When hexagonal Ru2Hf2SiGe (space group #187) (periodic 1/1 multilayer) is calculated with MACE-MPA-0 (machine-learned potential), the bulk modulus is 166 GPa.
When post-perovskite IrCaO3 is calculated with HSEsol (remark: doubtful), the spin polarisation near the Fermi level is -93.80 %.
We ran SG4 on rhombohedral In2Ag3Cu3 (space group #166) (periodic 1/1 multilayer) and found that its energy of formation is 0.0 eV per atom.
We ran GGA-PBEsol on Cs3RbSn4Sb4 (space group Cm) and found that its energy of formation is -0.3 eV per atom.